compound & theory & remark & hopping diffusion barrier in the second easiest direction [eV] \\
\hline
lone Ag ad-atom directly on AlN(10$\bar{1}$0), with no layer in between & r²SCAN+rVV10 & this method missed its lab check on barriers; a lower route may have been missed & 0.640 \\